Computed values

Crystal	Space group	System	Theory	Remark	Result	experimental value
Mo2Si	P-3m1	-	vdW-DF2	-	average DOS within approximately ±0.2 eV of the Fermi level 0.812 states/eV per atom; average Fermi velocity 5.007 10⁵ m/s	-
Pb4SSe2Te	P4/mmm	-	PET-MAD-S 1.6 (machine-learned potential)	-	B_0 45 GPa	-
tetragonal NaLiMgTe2	#119	-	LDA	-	effective mass of electrons 0.17 mₑ	-
hexagonal TaPbSe2	#187	-	MS-PBEl	-	calculated VBM–CBM gap 0.0 eV	band gap 0 eV (a metal, no gap)
tetragonal NbCu2Pt	#123	-	LAK	-	ΔE_f -0.1 eV atom⁻¹	-
HfZrO4	P-4m2	+4.5% shear strain between [001] and [110]	HSE06+BSE	-	exciton binding energy (lowest direct state) 0.437 eV; energy of the lowest optically active exciton 5.661 eV; index of refraction n at a wavelength of 589 nm accounting for electron-hole attraction 2.301	-
tetragonal Ta2Nb5	#139	-	r²SCAN+D3(BJ)-ATM	-	ΔE_f 0.0 eV atom⁻¹	-
trigonal Mg4SiGeO8	#156	-	r2SCAN	-	crystal density 3.630 g cm⁻³; avg. NN distance r_NN 1.802 Å; length of lattice vector a 5.955 Å; cell length c 4.856 Å; average bond length from Si to its 4 closest atoms 1.648 Å; average bond length from Ge to its 4 closest atoms 1.769 Å	-
Hf2ZrN	Immm	-	r2SCAN	without LO-TO splitting	highest Γ-point phonon frequency 553 cm⁻¹	-
monoclinic Ba4Sr2Te5S	#8	-	PBEsol+D3(BJ)	doubtful: it includes the strain energy of another functional's geometry	ΔE_f -1.8 eV atom⁻¹	-
orthorhombic NaAcPb2SeS3	#71	-	r2SCAN	-	effective mass of electrons 0.20 mₑ	-
Ta2CoAl3	R-3m	-0.5% uniaxial strain along [11-20]	r2SCAN	-	V/N 14 Å^3/atom	-
AlB2-type ErSi2	-	-	LDA	not the ground state	net magnetization 0.7 μB per atom	-
NbMoPt4	Pmmm	-	r2SCAN	-	ΔE_f -0.6 eV atom⁻¹	-
trigonal RbScGeCl6	#149	-	PBEsol	-	static k value 11	-
La2Cl3I3	P-6	-	HSE06	-	calculated minimum direct band gap 3.861 eV; direction-averaged hole mass m_h (harmonic mean) 0.767 mₑ	-
rhombohedral Sc2InC	#160	-	RPA@r²SCAN	-	ΔE_f -0.6 eV atom⁻¹	-
rhombohedral Ca2GeI6	#166	-	rVV10	-	VRH shear modulus G 8.79 GPa; Young's modulus (Voigt–Reuss–Hill average) 22.54 GPa; elastic constant C11 34.82 GPa; elastic constant C12 10.90 GPa; elastic constant C13 10.22 GPa	-
trigonal SrRu2O6	#162	[1-100]–[0001] shear strain: +1.5%	PET-OMAD-S (machine-learned potential)	-	strain-induced change in total energy 0.365 meV per atom; shear stress 0.593 GPa	-
AlScN2	C2/m	+3% biaxial strain in the (100) plane, other dimensions held	PBEsol	-	static k value 82	-
monoclinic Sr4GeTeI2	#10	-	PBEsol	-	ΔE_f -1.4 eV atom⁻¹	-
hexagonal TiAlC2	#187	-	LAK	-	average DOS within approximately ±0.2 eV of the Fermi level 0.554 states/eV per atom; average Fermi velocity 3.650 10⁵ m/s	-
trigonal Cd9InSb2	#164	-	r2SCAN	without LO-TO splitting	highest Γ-point phonon frequency 148 cm⁻¹	-
tetragonal Al3TiRh4	#123	cell parameters taken from Mg3TiRh4	PBEsol	-	average DOS within approximately ±0.2 eV of the Fermi level 0.599 states/eV per atom	-